Q: What does DFT-LDA give for orthorhombic W3Ge4Si2 [C222, #21]?
A: The density of states within about 0.2 eV of the Fermi level is 0.236 states/eV per atom.

Task: estimate the SevenNet-l3i5 (machine-learned potential) result for cubic RbLi2As [Fm-3m, #225].
Answer: lowest optical phonon at the zone centre (negative if imaginary) 59.12 cm⁻¹